monoclinic HfO₂ (P2₁/c, monoclinic), nearest-neighbor Sc_Hf–V_O pair, O site with 3 Hf ligands, mean bond length 2.08 Å, net spin moment 1 μB when the charge is +2 and 0 μB when it is +1; HISS (remark: from an extrapolated curve; such values missed their lab check); relaxation energy (charge +2, from the geometry of charge +1) 1.43 eV; Huang Rhys factor (charge +2, from the geometry of charge +1) 42
superlattice of alternating (111) layers of perovskite SrTiO₃ and BaZrO₃, alternating slabs of 1 and 1 cation planes, no applied stress, I-4, pseudocubic basis (a ≤ b ≤ c); PBEsol on r2SCAN+rVV10 geometries (remark: not checked against measurements; its symmetry isn't settled); mean Born effective charge of O along a -3.08 e; mean Born effective charge of O along b -3.08 e; mean Born effective charge of O along c -3.10 e
Pd(111) with 3.8 Br per nm² on its terrace, etch step *PdBr + *Br → PdBr2(g) (the Pd is an adatom, and takes Br from the terrace), 1.05 nm² cell; RPBE//r2SCAN+rVV10 (remark: not checked against measurements; its electronic state is in doubt); reaction energy (to the adsorbed products, before desorption) -0.35 eV; reaction energy (to the adsorbed product in its lowest form found) -0.45 eV
extra W atom in fluorosilicate glass (SiOF) with 7% F, q = +1, cell-to-cell mean; r2SCAN (remark: not checked against measurements; the glass is a bond-switching model; a lower path may be missing); barrier to migrate 10 Å from its lowest site 2.07 eV
reaction SiH3CH3* → CH3* + SiH3* on Ru/Si-terminated CsCl-type RuSi(110) precovered with 13.4 O per nm², A = 0.97 nm²; harmonic transition-state theory on optB88-vdW//rev-vdW-DF2 (remark: the same calculation in rev-vdW-DF2 missed its lab check on clean surfaces' barriers; the layer has a lower arrangement that the search missed; the surface itself rearranges; counts from the reactant's rearranged layer; the top may be too high, as its layer is in a higher form than the reactant's; may include a further rebuilding of the surface); log10 of the reaction probability per collision from the gas (300 °C, if the layer doesn't block it) -35.2
GaP, nearest-neighbor N_P–Te_P pair, q = +1; r2SCAN; Bader charge of Ga (one atom 1.4 Å from the defect's centre) 0.95 e; Bader charge of Ga (mean over 2 atoms 2.8 Å from the defect's centre) 0.97 e; Bader charge of Ga (mean over 2 atoms 3.3 Å from the defect's centre) 0.75 e; Bader charge of Ga (one atom 3.8 Å from the defect's centre) 0.96 e; Bader charge of P (mean over 2 atoms 4.2 Å from the defect's centre) -0.80 e; Bader charge of Ga (one atom 4.4 Å from the defect's centre) 0.76 e
ZnF₂(101) slab, reaction Zn* + 2 F* → Zn vacancy + ZnF2(g) at a top Zn atom (originally bonded to 5 F), cell area 1.32 nm²; rev-vdW-DF2//r2SCAN+rVV10 (remark: not checked against measurements); desorption energy of the etch product 2.99 eV
AlN, nearest-neighbor Be_Al–Mg_Al pair, q = -1, S = 1/2, approximate Cs symmetry; DD-PBE0 on HSE06 geometries; net spin on all the Al atoms 0.00 electrons; net spin on all the Be atoms -0.01 electrons; net spin on all the Mg atoms 0.03 electrons; net spin on all the N atoms 0.97 electrons
aqueous Si-Si cleavage reaction between HF and the Si(SiH₃)(OH)₂-SiH₃ cluster model of silicon, 1 M etchant, 4 more waters treated explicitly, associative channel; ωB97M-V/C-PCM//B3LYP-D4 (remark: this method missed its lab check); Gibbs energy of the reactant complex relative to the separated reactants (25 °C) 21.7 kJ/mol; Gibbs energy of the first transition state relative to the separated reactants (Si-F forms, 25 °C) 69.4 kJ/mol; Gibbs energy of the intermediate relative to the separated reactants (adduct, 25 °C) 48.3 kJ/mol; Gibbs energy of the second transition state relative to the separated reactants (Si-Si breaks and 2 H transfers, 25 °C) 78.9 kJ/mol; Gibbs energy of the product complex relative to the separated reactants (25 °C) -113.3 kJ/mol
fully OH-passivated Si(111) (one group on each first-layer atom), band of the torsion of OH bonded to Si (2 modes per cell) at the reacting site after the step O-H* + HfCl4 → O-HfCl3* + HCl, simulation cell of 1.2 nm²; PBEsol (remark: an idealized termination; the product may have lower forms); harmonic wavenumber (intensity-weighted mean) 535 cm-1
beta-Ga₂O₃, Rh_Ga center, charge +2, spin 1, on the Ga site with 6 O at a mean 2.00 Å, about Cs symmetry, nucleus: O with 1 Rh at 1.91 Å and 2 Ga at 1.91 Å, 1.91 Å from the atom with the most spin; HSE06; principal ¹⁷O hyperfine value (smallest in size) -1.09 MHz; principal ¹⁷O hyperfine value (middle in size) 5.47 MHz; principal ¹⁷O hyperfine value (largest in size) -37.3 MHz; core-polarization part of the isotropic ¹⁷O hyperfine coupling 13.5 MHz
the reaction Ni(cyclo[C(CHCH3)CHCHCHCH])(EtCp)* → Ni(EtCp)* + cyclo[C(CHCH3)CHCHCHCH]* on Ni/Si-terminated NiSi(010) (axes b < a < c); harmonic transition-state theory on rev-vdW-DF2 (remark: this method missed its lab check on barriers; an adsorbate's ring lies on the surface, and has nearly left its metal; the surface itself rearranges); log10 of the forward rate constant in s⁻¹ (200 °C) 10.4; log10 of the forward rate constant in s⁻¹ (300 °C) 11.1; log10 of the forward rate constant in s⁻¹ (400 °C) 11.6
amorphous InGaZnO4, reaction In-O + HF → In-F + H-O of one molecule with one In-O bond, at one 2.15 Å bond picked as typical, with the attacked In bonded to 5 O, and the leaving O to 1 Ga, 1 Zn and 2 In at angles of 105°, 106° and 120° to the bond; PBE0-D3(BJ) on r2SCAN+rVV10 geometries (remark: the same calculation in r2SCAN+rVV10 missed its lab check on reaction energies; a learned potential made the glass; other bonds change too; the search is unsure in glasses with a metal; the molecule falls apart with no barrier; the attacked bond doesn't fully break); reaction energy (from the free gas and the empty glass, negative if favourable) 0.51 eV
wurtzite GaN (P63mc), Sc on Ga's site next to interstitial F, in its lowest form at each charge; HSE06 (remark: not checked against measurements); change in formation energy at a hydrostatic volume change of -1.5% (charge -1, Fermi level at the valence band top) 256 meV; change in formation energy at a hydrostatic volume change of +1.5% (charge -1, Fermi level at the valence band top) -249 meV; change in formation energy at -2% biaxial strain in the (001) plane (charge -1, Fermi level at the valence band top) 497 meV; change in formation energy at +2% biaxial strain in the (001) plane (charge -1, Fermi level at the valence band top) -641 meV; change in formation energy at -1% strain under uniaxial stress along [100] in the most favourable orientation (charge -1, Fermi level at the valence band top) 42 meV; change in formation energy at +1% strain under uniaxial stress along [100] in the most favourable orientation (charge -1, Fermi level at the valence band top) -126 meV
In-Ga-Zn oxide (amorphous, 2:1:2 metal atomic ratio), O atom (bonded to 3 In and 1 Ga; 3.33 Å from the defect) at an O vacancy (charge 0; the missing O was bonded to 3 In and 1 Zn; nearest metals In at 1.7 Å, Zn at 1.8 Å, In at 2.1 Å, In at 2.6 Å and Zn at 3.5 Å); r2SCAN (remark: not checked against measurements; a learned potential made the glass; with the core hole its sign may differ); initial-state O 1s binding-energy shift (relative to its element's mean in the defect-free film) 0.33 eV; initial-state O 1s binding-energy shift (relative to the same atom without the defect) 0.19 eV
I adsorbed on clean InP(110), coverage 5.4 nm⁻², cell area 1.47 nm²; r2SCAN+rVV10 (remark: a rebuilt layer, which a real surface needn't reach; this method missed its lab check on level shifts); highest occupied level of the slab's upper half (relative to vacuum) -6.27 eV; lowest unoccupied level of the slab's upper half (relative to vacuum) -4.88 eV
amorphous GaZnO_x (Ga/Zn = 5/1), Ga atom (bonded to 4 O; 3.87 Å from the defect) at an O vacancy (charge 0; the missing O was bonded to 3 Ga; nearest metals Ga at 1.5 Å, Ga at 1.6 Å, Ga at 2.8 Å, Ga at 3.1 Å and Ga at 3.7 Å); r2SCAN (remark: not checked against measurements; a learned potential made the glass; with the core hole its sign may differ); initial-state Ga 1s binding-energy shift (relative to its element's mean in the defect-free film) 0.33 eV; initial-state Ga 1s binding-energy shift (relative to the same atom without the defect) 0.16 eV
gaseous Ni(CO)3(PH3), name: tricarbonyl(phosphine)nickel; CCSD(T)//ωB97X-D3(BJ) (remark: not checked against measurements; a large triples correction); vertical ionization energy 8.35 eV; adiabatic ionization energy 8.01 eV
reaction Ir(CH₃C(O)CHC(CH₂)O)(acac)2* → Ir(acac)2* + CH₃C(O)CHC(CH₂)O* on Ir(100), acac: acetylacetonate; harmonic transition-state theory on rev-vdW-DF2 (remark: this method missed its lab check on barriers; the barrier may be too low, as DFT didn't follow the whole path); log10 of the forward rate constant in s⁻¹ (200 °C) 8.0; log10 of the forward rate constant in s⁻¹ (300 °C) 9.2; log10 of the forward rate constant in s⁻¹ (400 °C) 10.1; log10 of the backward rate constant in s⁻¹ (300 °C, per site at unit coverages) -2.4
β-Si₃N₄ (0001) surface without adsorbates, C atom (bonded to 3 H and Si, and to Si of the surface) of intact adsorbed SiMe4, areal coverage of 0.67 per square nanometer; r2SCAN on r2SCAN+rVV10 geometries (remark: the surface is metastable, as it has a lower form; at best metastable, as a reacted form is lower); Bader charge of C (ground state) -1.19 e; Bader charge of C (with the core hole, counting its charge) -1.67 e; adsorbate's gain of Bader electrons with the core hole (which overstates the charge transfer) 0.22
amorphous SiO2 with 4.1 OH per nm², reaction (O)2SiHCl* + H2O → (O)2SiH(OH)* + HCl (co-reactant's ligand exchange; following O-H* + SiHCl3 → O-SiHCl2* + HCl and then O-H* + O-SiHCl2* → (O)2SiHCl* + HCl; the grafted Si is bonded to two O of the surface), 1.45 nm² cell; transition-state theory on r2SCAN+rVV10 (remark: this method missed its lab check on barriers; one patch of a glass that a learned potential made; the saddle may be that of another motion); log10 of the rate of crossing the barrier in s⁻¹ (from the gas at 1 Torr, per free site, 100 °C) -3.1; log10 of the rate of crossing the barrier in s⁻¹ (from the gas at 1 Torr, per free site, 200 °C) -2.3; log10 of the rate of crossing the barrier in s⁻¹ (from the gas at 1 Torr, per free site, 300 °C) -1.7; log10 of the rate of crossing the barrier in s⁻¹ (from the gas at 1 Torr, per free site, 400 °C) -1.3; log10 of the rate constant of crossing the barrier in s⁻¹ (from the adsorbed state, 100 °C) -0.3; log10 of the rate constant of crossing the barrier in s⁻¹ (from the adsorbed state, 200 °C) 1.9
bare tetragonal SrTiO3(001), TiO2-ended, ordered monolayer of the alcohol C18H38O (R-OH → RO* + H*, R = octadecyl, H* on a surface anion), 4.95 molecules/nm², 3 per cell; r2SCAN+rVV10 on rev-vdW-DF2 geometries (remark: not checked against measurements; protons moved, so the layer isn't quite the equation's product); reaction energy per molecule (from the uncoated surface and the gas, negative if favourable) -2.96 eV
the reaction Al(Me-amd)(C2H5)2* → Al(C2H5)2* + Me-amd* on Al/Cu-terminated θ-CuAl2(101), Me-amd: N,N'-dimethylacetamidinate; rev-vdW-DF2 (remark: this method missed its lab check; the top lies below the separated reactants or products); activation barrier from the adsorbed reactant 0.16 eV; energy of the transition state relative to the gas-phase reactant -1.31 eV
Zn-doped Σ3 (112)[1-10] symmetric tilt grain boundary in bcc W, substitutional at the most open W site, one solute per 0.74 nm²; r2SCAN (remark: this method missed its lab check); segregation energy from a substitutional site in bulk W (negative if bound) 0.14 eV